{"compound": "Ga1 Te3 Y4", "space_group": "Cmmm", "method": "r2SCAN+rVV10", "11 component of the elastic stiffness tensor in Voigt notation [GPa]": 109, "12 component of the elastic stiffness tensor in Voigt notation [GPa]": 20.0, "13 component of the elastic stiffness tensor in Voigt notation [GPa]": 60.4, "22 component of the elastic stiffness tensor in Voigt notation [GPa]": 144, "23 component of the elastic stiffness tensor in Voigt notation [GPa]": 21.3, "33 component of the elastic stiffness tensor in Voigt notation [GPa]": 103}
{"compound": "Al1 Ca1 Mg1", "space_group": "Amm2", "method": "r2SCAN", "11 component of the elastic stiffness tensor in Voigt notation [GPa]": 97.9, "12 component of the elastic stiffness tensor in Voigt notation [GPa]": 16.9, "13 component of the elastic stiffness tensor in Voigt notation [GPa]": 16.4, "22 component of the elastic stiffness tensor in Voigt notation [GPa]": 87.6, "23 component of the elastic stiffness tensor in Voigt notation [GPa]": 23.2, "33 component of the elastic stiffness tensor in Voigt notation [GPa]": 90.0}
{"compound": "Y2CoRuAl", "space_group": "Imm2", "method": "r2SCAN", "11 component of the elastic stiffness tensor in Voigt notation [GPa]": 147, "12 component of the elastic stiffness tensor in Voigt notation [GPa]": 75.1, "13 component of the elastic stiffness tensor in Voigt notation [GPa]": 81.6, "22 component of the elastic stiffness tensor in Voigt notation [GPa]": 125, "23 component of the elastic stiffness tensor in Voigt notation [GPa]": 51.7, "33 component of the elastic stiffness tensor in Voigt notation [GPa]": 170}
{"compound": "Co5Si", "space_group": "C2/m", "method": "r2SCAN", "11 component of the elastic stiffness tensor in Voigt notation [GPa]": 326, "12 component of the elastic stiffness tensor in Voigt notation [GPa]": 180, "13 component of the elastic stiffness tensor in Voigt notation [GPa]": 143, "22 component of the elastic stiffness tensor in Voigt notation [GPa]": 268, "23 component of the elastic stiffness tensor in Voigt notation [GPa]": 178, "33 component of the elastic stiffness tensor in Voigt notation [GPa]": 336}